Relaxed structures from a DFT study of Al at the Σ9 (114)[1-10] symmetric tilt grain boundary in fcc Ir

They can include metastable forms and reference structures, such as a clean host or a free molecule. Learned potentials proposed many of the starting structures, and made any amorphous part.

A bicrystal and its third vector (AlIr199), relaxed in r2SCAN:
200
Lattice="10.8752 0 0 5.4376 11.5349 -0.0001 0 -0.0001 23.2642" pbc="T T T"
Ir 4.758 9.447 0.511
Ir 7.478 9.447 0.511
Ir 10.196 9.447 0.512
Ir 12.915 9.447 0.512
Ir 3.4 4.569 0.563
Ir 6.118 4.565 0.561
Ir 8.836 4.569 0.563
Ir 11.556 4.57 0.563
Ir 0.68 0.219 0.775
Ir 3.4 0.221 0.778
Ir 6.118 0.22 0.774
Ir 8.836 0.221 0.778
Ir 6.118 7.228 1.705
Ir 8.837 7.229 1.705
Ir 11.556 7.227 1.706
Ir 14.274 7.229 1.705
Ir 2.04 2.497 1.785
Ir 4.758 2.495 1.787
Ir 7.478 2.495 1.787
Ir 10.196 2.497 1.784
Ir 6.118 9.694 2.722
Ir 8.837 9.694 2.722
Ir 11.556 9.694 2.724
Ir 14.274 9.694 2.722
Ir 4.759 5.184 2.88
Ir 7.477 5.184 2.88
Ir 10.197 5.183 2.88
Ir 12.914 5.183 2.88
Ir 0.68 0.716 3.383
Ir 3.397 0.717 3.387
Ir 6.118 0.717 3.385
Ir 8.839 0.717 3.387
Ir 4.758 7.768 3.96
Ir 7.478 7.768 3.96
Ir 10.196 7.768 3.961
Ir 12.915 7.768 3.961
Ir 3.398 3.268 4.18
Ir 6.118 3.268 4.18
Ir 8.837 3.268 4.18
Ir 11.556 3.268 4.185
Ir 7.476 10.381 4.891
Ir 10.196 10.38 4.89
Ir 12.915 10.38 4.89
Ir 15.635 10.381 4.891
Ir 3.399 5.84 5.199
Ir 6.118 5.841 5.199
Ir 8.837 5.84 5.199
Ir 11.556 5.841 5.201
Ir 2.037 1.37 5.624
Ir 4.756 1.368 5.622
Ir 7.48 1.368 5.622
Ir 10.199 1.37 5.624
Ir 6.118 8.439 6.209
Ir 8.836 8.444 6.206
Ir 11.556 8.444 6.207
Ir 14.275 8.444 6.206
Ir 2.04 3.895 6.46
Ir 4.758 3.892 6.456
Ir 7.478 3.892 6.456
Ir 10.196 3.895 6.46
Ir 6.118 10.974 7.143
Ir 8.836 10.971 7.139
Ir 11.556 10.972 7.14
Ir 14.276 10.971 7.139
Ir 4.753 6.521 7.484
Ir 7.483 6.521 7.484
Ir 10.199 6.521 7.486
Ir 12.912 6.521 7.486
Ir 6.118 1.949 7.904
Ir 11.556 1.95 7.932
Ir 3.395 1.951 7.904
Ir 8.841 1.951 7.903
Ir 4.758 9.046 8.513
Ir 7.478 9.046 8.513
Ir 10.197 9.048 8.515
Ir 12.914 9.048 8.515
Ir 3.402 4.588 8.625
Ir 6.118 4.582 8.626
Ir 8.834 4.588 8.625
Ir 11.556 4.567 8.637
Ir 4.757 0.095 9.445
Ir 7.479 0.095 9.445
Ir 2.036 0.094 9.468
Ir 10.2 0.094 9.468
Ir 3.4 7.127 9.821
Ir 6.118 7.133 9.828
Ir 8.836 7.127 9.821
Ir 11.556 7.137 9.825
Ir 4.752 2.743 10.002
Ir 7.484 2.743 10.002
Ir 2.032 2.743 10.052
Ir 10.204 2.743 10.052
Ir 6.118 9.696 10.766
Ir 8.837 9.688 10.775
Ir 11.556 9.699 10.77
Ir 14.275 9.688 10.775
Ir 3.398 4.848 11.172
Ir 8.837 4.848 11.172
Ir 6.118 4.852 11.174
Ir 11.556 4.858 11.179
Al 11.555 1.949 12.063
Ir 3.463 2.066 12.126
Ir 6.118 2.062 12.135
Ir 8.773 2.067 12.127
Ir 4.76 6.971 12.195
Ir 7.476 6.971 12.195
Ir 10.196 6.967 12.192
Ir 12.915 6.966 12.192
Ir 7.477 11.285 12.416
Ir 10.191 11.295 12.411
Ir 12.92 11.295 12.411
Ir 15.634 11.285 12.416
Ir 4.755 4.303 13.33
Ir 7.481 4.303 13.33
Ir 10.199 4.331 13.322
Ir 12.912 4.33 13.322
Ir 11.556 9.023 13.434
Ir 6.118 9.058 13.408
Ir 8.847 8.993 13.472
Ir 14.264 8.993 13.472
Ir 2.016 1.846 14.285
Ir 10.219 1.846 14.285
Ir 4.751 1.845 14.354
Ir 7.485 1.845 14.354
Ir 6.118 6.344 14.511
Ir 11.555 6.347 14.514
Ir 3.408 6.361 14.515
Ir 8.828 6.361 14.515
Ir 7.477 10.822 15.015
Ir 10.195 10.821 15.013
Ir 12.916 10.821 15.013
Ir 15.634 10.822 15.015
Ir 3.395 3.767 15.574
Ir 6.118 3.764 15.581
Ir 8.841 3.767 15.574
Ir 11.555 3.757 15.563
Ir 4.755 8.267 15.805
Ir 7.48 8.267 15.805
Ir 10.2 8.266 15.814
Ir 12.911 8.266 15.814
Ir 0.68 1.164 16.49
Ir 3.396 1.158 16.504
Ir 6.118 1.154 16.518
Ir 8.84 1.158 16.504
Ir 4.757 5.689 16.83
Ir 7.478 5.689 16.83
Ir 10.198 5.689 16.828
Ir 12.913 5.689 16.828
Ir 6.118 10.169 17.245
Ir 8.832 10.17 17.249
Ir 11.555 10.164 17.245
Ir 14.279 10.17 17.248
Ir 2.039 3.092 17.825
Ir 4.758 3.094 17.831
Ir 7.478 3.094 17.831
Ir 10.196 3.092 17.825
Ir 6.118 7.637 18.084
Ir 8.837 7.639 18.088
Ir 11.555 7.638 18.09
Ir 14.274 7.639 18.088
Ir 4.751 0.565 18.748
Ir 7.485 0.565 18.748
Ir 2.034 0.564 18.755
Ir 10.201 0.564 18.755
Ir 3.399 5.013 19.113
Ir 6.118 5.017 19.113
Ir 8.837 5.013 19.113
Ir 11.555 5.014 19.111
Ir 4.759 9.578 19.526
Ir 7.477 9.578 19.526
Ir 10.195 9.582 19.528
Ir 12.916 9.582 19.528
Ir 3.397 2.491 20.138
Ir 6.118 2.489 20.137
Ir 8.839 2.491 20.138
Ir 11.555 2.49 20.138
Ir 4.758 6.952 20.263
Ir 7.477 6.952 20.263
Ir 10.196 6.953 20.262
Ir 12.915 6.953 20.262
Ir 6.118 11.439 21.068
Ir 8.835 11.44 21.059
Ir 11.555 11.442 21.056
Ir 14.275 11.44 21.059
Ir 4.758 4.403 21.457
Ir 7.478 4.403 21.457
Ir 10.196 4.404 21.458
Ir 12.915 4.404 21.458
Ir 6.118 8.801 21.643
Ir 8.837 8.802 21.643
Ir 11.555 8.803 21.642
Ir 14.274 8.802 21.643
Ir 2.04 1.827 22.389
Ir 4.758 1.826 22.387
Ir 7.478 1.826 22.387
Ir 10.196 1.827 22.389
Ir 4.758 6.692 22.809
Ir 7.477 6.692 22.809
Ir 10.197 6.692 22.809
Ir 12.914 6.692 22.809

A bicrystal and its third vector (Ir200), relaxed in r2SCAN:
200
Lattice="10.8752 0 0 5.4376 11.5349 0 0 0 23.2808" pbc="T T T"
Ir 4.758 9.44 0.512
Ir 7.477 9.44 0.512
Ir 10.196 9.44 0.512
Ir 12.914 9.44 0.512
Ir 3.399 4.569 0.562
Ir 6.117 4.569 0.562
Ir 8.836 4.569 0.562
Ir 11.555 4.569 0.562
Ir 0.68 0.215 0.771
Ir 3.399 0.215 0.771
Ir 6.117 0.215 0.771
Ir 8.836 0.215 0.771
Ir 6.117 7.224 1.706
Ir 8.836 7.224 1.706
Ir 11.555 7.224 1.706
Ir 14.274 7.224 1.706
Ir 2.039 2.495 1.788
Ir 4.758 2.495 1.788
Ir 7.477 2.495 1.788
Ir 10.196 2.495 1.788
Ir 6.117 9.69 2.722
Ir 8.836 9.69 2.722
Ir 11.555 9.69 2.722
Ir 14.274 9.69 2.722
Ir 4.758 5.18 2.881
Ir 7.477 5.18 2.881
Ir 10.196 5.18 2.881
Ir 12.914 5.18 2.881
Ir 0.68 0.713 3.381
Ir 3.399 0.713 3.381
Ir 6.117 0.713 3.381
Ir 8.836 0.713 3.381
Ir 4.758 7.765 3.961
Ir 7.477 7.765 3.961
Ir 10.196 7.765 3.961
Ir 12.914 7.765 3.961
Ir 3.399 3.264 4.181
Ir 6.117 3.264 4.181
Ir 8.836 3.264 4.181
Ir 11.555 3.264 4.181
Ir 7.477 10.376 4.89
Ir 10.196 10.376 4.89
Ir 12.914 10.376 4.89
Ir 15.633 10.376 4.89
Ir 3.399 5.838 5.201
Ir 6.117 5.838 5.201
Ir 8.836 5.838 5.201
Ir 11.555 5.838 5.201
Ir 2.039 1.365 5.618
Ir 4.758 1.365 5.618
Ir 7.477 1.365 5.618
Ir 10.196 1.365 5.618
Ir 6.117 8.44 6.209
Ir 8.836 8.44 6.209
Ir 11.555 8.44 6.209
Ir 14.274 8.44 6.209
Ir 2.039 3.892 6.459
Ir 4.758 3.892 6.459
Ir 7.477 3.892 6.459
Ir 10.196 3.892 6.459
Ir 6.117 10.969 7.139
Ir 8.836 10.969 7.139
Ir 11.555 10.969 7.139
Ir 14.274 10.969 7.139
Ir 4.758 6.518 7.488
Ir 7.477 6.518 7.488
Ir 10.196 6.518 7.488
Ir 12.914 6.518 7.488
Ir 3.399 1.951 7.902
Ir 6.117 1.951 7.902
Ir 8.836 1.951 7.902
Ir 11.555 1.951 7.902
Ir 4.758 9.042 8.518
Ir 7.477 9.042 8.518
Ir 10.196 9.042 8.518
Ir 12.914 9.042 8.518
Ir 3.399 4.578 8.634
Ir 6.117 4.578 8.634
Ir 8.836 4.578 8.634
Ir 11.555 4.578 8.634
Ir 2.039 0.093 9.445
Ir 4.758 0.093 9.445
Ir 7.477 0.093 9.445
Ir 10.196 0.093 9.445
Ir 3.399 7.127 9.832
Ir 6.117 7.127 9.832
Ir 8.836 7.127 9.832
Ir 11.555 7.127 9.832
Ir 2.039 2.732 10.017
Ir 4.758 2.732 10.017
Ir 7.477 2.732 10.017
Ir 10.196 2.732 10.017
Ir 6.117 9.703 10.768
Ir 8.836 9.703 10.768
Ir 11.555 9.703 10.768
Ir 14.274 9.703 10.768
Ir 3.399 4.84 11.183
Ir 6.117 4.84 11.183
Ir 8.836 4.84 11.183
Ir 11.555 4.84 11.183
Ir 3.399 2.095 12.153
Ir 6.117 2.095 12.153
Ir 8.836 2.095 12.153
Ir 11.555 2.095 12.153
Ir 4.758 6.966 12.202
Ir 7.477 6.966 12.202
Ir 10.196 6.966 12.202
Ir 12.914 6.966 12.202
Ir 7.477 11.32 12.411
Ir 10.196 11.32 12.411
Ir 12.914 11.32 12.411
Ir 15.633 11.32 12.411
Ir 2.039 4.311 13.347
Ir 4.758 4.311 13.347
Ir 7.477 4.311 13.347
Ir 10.196 4.311 13.347
Ir 6.117 9.039 13.429
Ir 8.836 9.039 13.429
Ir 11.555 9.039 13.429
Ir 14.274 9.039 13.429
Ir 2.039 1.845 14.363
Ir 4.758 1.845 14.363
Ir 7.477 1.845 14.363
Ir 10.196 1.845 14.363
Ir 3.399 6.355 14.521
Ir 6.117 6.355 14.521
Ir 8.836 6.355 14.521
Ir 11.555 6.355 14.521
Ir 7.477 10.822 15.022
Ir 10.196 10.822 15.022
Ir 12.914 10.822 15.022
Ir 15.633 10.822 15.022
Ir 3.399 3.77 15.602
Ir 6.117 3.77 15.602
Ir 8.836 3.77 15.602
Ir 11.555 3.77 15.602
Ir 4.758 8.271 15.822
Ir 7.477 8.271 15.822
Ir 10.196 8.271 15.822
Ir 12.914 8.271 15.822
Ir 0.68 1.159 16.53
Ir 3.399 1.159 16.53
Ir 6.117 1.159 16.53
Ir 8.836 1.159 16.53
Ir 4.758 5.697 16.842
Ir 7.477 5.697 16.842
Ir 10.196 5.697 16.842
Ir 12.914 5.697 16.842
Ir 6.117 10.17 17.259
Ir 8.836 10.17 17.259
Ir 11.555 10.17 17.259
Ir 14.274 10.17 17.259
Ir 2.039 3.095 17.85
Ir 4.758 3.095 17.85
Ir 7.477 3.095 17.85
Ir 10.196 3.095 17.85
Ir 6.117 7.643 18.1
Ir 8.836 7.643 18.1
Ir 11.555 7.643 18.1
Ir 14.274 7.643 18.1
Ir 2.039 0.566 18.779
Ir 4.758 0.566 18.779
Ir 7.477 0.566 18.779
Ir 10.196 0.566 18.779
Ir 3.399 5.017 19.129
Ir 6.117 5.017 19.129
Ir 8.836 5.017 19.129
Ir 11.555 5.017 19.129
Ir 4.758 9.584 19.543
Ir 7.477 9.584 19.543
Ir 10.196 9.584 19.543
Ir 12.914 9.584 19.543
Ir 3.399 2.493 20.158
Ir 6.117 2.493 20.158
Ir 8.836 2.493 20.158
Ir 11.555 2.493 20.158
Ir 4.758 6.957 20.274
Ir 7.477 6.957 20.274
Ir 10.196 6.957 20.274
Ir 12.914 6.957 20.274
Ir 6.117 11.442 21.086
Ir 8.836 11.442 21.086
Ir 11.555 11.442 21.086
Ir 14.274 11.442 21.086
Ir 4.758 4.408 21.473
Ir 7.477 4.408 21.473
Ir 10.196 4.408 21.473
Ir 12.914 4.408 21.473
Ir 6.117 8.803 21.657
Ir 8.836 8.803 21.657
Ir 11.555 8.803 21.657
Ir 14.274 8.803 21.657
Ir 2.039 1.832 22.409
Ir 4.758 1.832 22.409
Ir 7.477 1.832 22.409
Ir 10.196 1.832 22.409
Ir 4.758 6.695 22.824
Ir 7.477 6.695 22.824
Ir 10.196 6.695 22.824
Ir 12.914 6.695 22.824

A bicrystal and its third vector (AlIr49), relaxed in r2SCAN:
50
Lattice="2.7188 0 0 0 11.5349 0.015 0 0.0303 23.208" pbc="T T T"
Ir 2.04 9.462 0.512
Ir 0.68 4.584 0.567
Ir 0.68 0.233 0.78
Ir 0.68 7.243 1.705
Ir 2.04 2.505 1.772
Ir 0.68 9.71 2.726
Ir 2.04 5.194 2.877
Ir 0.68 0.739 3.388
Ir 2.04 7.78 3.958
Ir 0.68 3.284 4.184
Ir 2.04 10.4 4.892
Ir 0.68 5.849 5.192
Ir 2.04 1.383 5.639
Ir 0.68 8.46 6.199
Ir 2.04 3.903 6.459
Ir 0.68 10.992 7.145
Ir 2.04 6.533 7.466
Ir 0.68 1.954 7.945
Ir 2.04 9.069 8.494
Ir 0.68 4.599 8.618
Ir 2.04 0.111 9.508
Ir 0.68 7.141 9.775
Ir 2.04 2.785 10.067
Ir 0.68 9.652 10.772
Ir 0.68 4.903 11.153
Al 0.68 1.863 11.973
Ir 2.04 7.024 12.155
Ir 2.04 11.228 12.389
Ir 2.04 4.444 13.286
Ir 0.68 9.014 13.478
Ir 2.04 1.916 14.139
Ir 0.68 6.433 14.494
Ir 2.04 10.89 14.974
Ir 0.68 3.797 15.485
Ir 2.04 8.33 15.781
Ir 0.68 1.23 16.403
Ir 2.04 5.732 16.777
Ir 0.68 10.239 17.204
Ir 2.04 3.156 17.753
Ir 0.68 7.69 18.044
Ir 2.04 0.632 18.66
Ir 0.68 5.077 19.057
Ir 2.04 9.639 19.466
Ir 0.68 2.555 20.067
Ir 2.04 7.009 20.219
Ir 0.68 11.505 20.972
Ir 2.04 4.459 21.405
Ir 0.68 8.871 21.588
Ir 2.04 1.88 22.316
Ir 2.04 6.758 22.755

A bicrystal and its third vector (Ir50), relaxed in r2SCAN:
{"group": "Pmn2_1", "cell": {"a": 2.719, "b": 11.535, "c": 23.285}, "sites": [["Ir", "2a", 0, 0.0186, 0.033], ["Ir", "2a", 0, 0.0622, 0.145], ["Ir", "2a", 0, 0.1004, 0.71], ["Ir", "2a", 0, 0.1691, 0.3394], ["Ir", "2a", 0, 0.181, 0.522], ["Ir", "2a", 0, 0.2163, 0.8659], ["Ir", "2a", 0, 0.2831, 0.1796], ["Ir", "2a", 0, 0.3268, 0.6702], ["Ir", "2a", 0, 0.3968, 0.0243], ["Ir", "2a", 0, 0.397, 0.3709], ["Ir", "2a", 0, 0.4194, 0.4804], ["Ir", "2a", 0, 0.435, 0.8217], ["Ir", "2a", 0, 0.5063, 0.2235], ["Ir", "2a", 0, 0.5508, 0.6239], ["Ir", "2a", 0, 0.6178, 0.4224], ["Ir", "2a", 0, 0.6264, 0.0733], ["Ir", "2a", 0, 0.6625, 0.7774], ["Ir", "2a", 0, 0.7318, 0.2668], ["Ir", "2a", 0, 0.7632, 0.9303], ["Ir", "2a", 0, 0.7834, 0.5767], ["Ir", "2a", 0, 0.8401, 0.117], ["Ir", "2a", 0, 0.8413, 0.4625], ["Ir", "2a", 0, 0.8817, 0.7414], ["Ir", "2a", 0, 0.951, 0.3066], ["Ir", "2a", 0, 0.9919, 0.9056]]}
